{"compound": "SiCN2H5BrCl2", "space_group": "Pmm2, orthorhombic", "method": "HSE06@PBE", "calculated minimum vertical band gap [eV]": 1.915}
{"compound": "YSc4InN6", "space_group": "Amm2, orthorhombic", "system": "+2.4% biaxial strain in the (001) plane", "method": "vdW-DF-cx", "calculated minimum vertical band gap [eV]": 1.029}